Computed values

TaZrSrBaO₆ [F4̄3m] was studied in hybrid DFT (HSE06) (remark: doubtful: the cell and its end members may not have kept one structure), where its ΔH_mix relative to Ba₂ZrTaO₆ (Fm3̄m) and Sr₂ZrTaO₆ (Fm3̄m) equals 3.048 meV per atom.